Simulation summary

TaPd₂Au [I4/mmm, No. 139], in the TaPd₂Cu lattice
functional: GGA-PBEsol
mean density of states in a window of roughly ±0.2 eV centred on EF: 0.533 states/eV per atom
average vF: 3.904 10⁵ m/s
isotropic shear modulus μ (Hill approximation): 120.0 GPa
Hill Young's modulus EH: 322.2 GPa
elastic stiffness coefficient c11: 432.5 GPa
elastic stiffness coefficient c12: 311.1 GPa